| compound | space group | theory | mean interband ε″ (800–2500 nm) |
|---|---|---|---|
| V2Au3 intermetallic | P4/nmm, #129 | r2SCAN | 28 |
| Nb4BTe5 | C2/m | r2SCAN | 21 |
| La2AuN | Pnma | r²SCAN+rVV10 | 27 |
| chromium aluminum silicide CrAlSi | Fdd2, #43 | r2SCAN | 19 |